Calculations on Mn(HF2)2 (Fddd) with r2SCAN+U yield a field gradient Vzz (Mn) of -1.43 ×10²¹ V/m², a field gradient's asymmetry (Mn) of 0.10, a quadrupole coupling size (Mn) of 11.4 MHz, a highest NQR line (Mn) of 3.41 MHz, a field gradient Vzz (H) of 0.88 ×10²¹ V/m² and a field gradient's asymmetry (H) of 0.01.

With r²SCAN, we obtain for CuAg2ZnGa (Imm2) a bulk modulus of 103 GPa.